Calculated properties

## the gas-phase dissociative electron attachment e⁻ + ScMe3 → ScMe2⁻ + CH3
PBE0-D3(BJ)//ωB97X-D3(BJ) results
remark: not checked against measurements
thermochemical threshold Eth(0 K): 2.14 eV

## reaction TaO2I(g) + e⁻ → TaO2⁻(g) + I(g)
CCSD(T)//ωB97X-D3(BJ) results
remark: not checked against measurements
thermochemical threshold Eth(0 K): 0.74 eV